Calculated properties

Q: What does PBEsol ΔSCF on r2SCAN+rVV10 geometries give for an F atom (in F5Mo; bonded to Mo; F-Mo 1.87 Å) of reacted MoF6 (split into F5Mo (on O) and F (on Hf)) on aminated m-HfO2(001) surface with bridging NH2 and bridging OH coverages of 3.8 and 3.8 nm⁻², respectively (coverage 0.95 per nm²) (remark: its lab check passed, but had no case like this; the surface is metastable, as it has a lower form; other products may be lower; less sure, as electrons probably drifted into a level that the hole pulls down)?
A: The core-level F 1s binding energy (from the vacuum level of the adsorbate-free surface, calibrated to one measured line) is 688.60 eV.

Q: What does PBEsol ΔSCF on r2SCAN+rVV10 geometries give for an F atom (bonded to Si of the surface; F-surface Si 1.62 Å) of reacted XeF2 (split into Xe (with no bond to the surface) and 2 × F (on Si)) on bare Si0.5Ge0.5(100), with buckled dimers (p(2×2)) (coverage 0.82 per nm²) (remark: its lab check passed, but had no case like this; one random arrangement of the alloy; other products may be lower)?
A: The core-level F 1s binding energy (from the vacuum level of the adsorbate-free surface, calibrated to one measured line) is 690.01 eV.

Task: estimate the HSE06 ΔSCF on r2SCAN+rVV10 geometries result for an F atom (bonded to C; one of 3 alike) of intact adsorbed CF3COOH on bare (-111) surface of monoclinic ZrO2 (coverage 0.75 per nm²) (remark: its lab check passed, but had no case like this; at best metastable, as a reacted form is lower; a bond of the surface opens).
Answer: core-level F 1s binding energy (from the vacuum level of the adsorbate-free surface, calibrated to one measured line) 692.77 eV